DFT results

DFT-LDA run on calcium zirconate (CaZrO3) (space group #63), (010) slab, 5.2 Å thick layer (remark: doubtful: it includes the strain energy of another functional's geometry) finished: E_surf = 1.72 J/m^2
DFT (r2SCAN) run on LiAgPbMnCl6 (space group #146) finished: net spin moment = 0.50 μB per atom
DFT (r2SCAN) run on Y2CoGa2 (space group C2/m) finished: theoretical band-gap energy = 0.00 eV
DFT (r2SCAN) run on Mg3Cd3S4Te2 (space group P3m1), As substituting for Te (next to 3 Cd and 1 Mg), 1 in 8 finished: energy of substitution = 1.10 eV
r2SCAN-L run on Cs2InBiI6 (space group #225) finished: mean atomic volume = 49.8 Å³/atom
DFT (PBEsol) run on calcium sulfate (CaSO4) (space group #88), In incorporated on the Ca sublattice (In_Ca), substitution level 1/8 (remark: doubtful: the moment doesn't fit the electron count, so bands are partly filled on this k-mesh) finished: net spin magnetic moment per cell = 0.778 μ_B, largest on-site spin moment = 0.292 μ_B
hybrid DFT (HSE06) run on Zn6S5Se(100) surface (space group #5), 5.7 Å thick layer finished: theoretical band-gap energy = 3.34 eV
hybrid DFT (HSE06) run on ZrPbO4 (space group I41md), (110) surface, 12.3 Å film finished: EA = 6.03 eV
revTPSS run on Rb2ReBr6(111) surface (space group #225), 12.1 Å thick layer (remark: not the ground state) finished: largest on-site spin moment = 2.350 μ_B
DFT (PBEsol) run on gillardite (H6Cu3NiO6Cl2), neutral interstitial Ar (Ar_i), 36-atom host supercell (remark: doubtful) finished: mean density of states in a window of roughly ±0.4 eV centred on EF = 0.221 states/eV per atom, spin polarisation near the Fermi level = 0.27 %
hybrid DFT (HSE06) run on Cd5Zn3Se2Te6 (space group #160), neutral missing Cd atom (v_Cd) (site 1 of 5), 48-atom simulation cell, with respect to the elemental phases (remark: doubtful: it includes the strain energy of another functional's geometry) finished: formation enthalpy = 2.87 eV
DFT (r2SCAN) run on KAgInCl6(100) surface (space group #5), 3.5 Å thick layer finished: E_surf = 0.16 J/m^2
HISS run on gold(III) phosphate (AuPO4) (space group #15), Sn incorporated on the Au sublattice (Sn_Au), substitution level 1/6 finished: theoretical largest energy gap near the Fermi level = 3.254 eV, theoretical energy gap between occupied and unoccupied states = 3.254 eV, net spin magnetic moment per cell = 1 μ_B, largest on-site spin moment = 0.584 μ_B
optB86b-vdW run on ZrSeTe (space group #186), 2D sheet, layer number N = 1 (remark: doubtful: it includes the strain energy of another functional's geometry) finished: ΔEf = -1.03 eV/atom
v2-sregTM run on PtAl3(100) surface (space group #62), 10.2 Å thick layer (remark: doubtful) finished: mean density of states in a window of roughly ±0.2 eV centred on EF = 0.323 states/eV per atom
PET-MAD-S 1.6 (machine-learned potential) run on RuPtP (space group F-43m) finished: mean atomic volume = 14.5 Å³/atom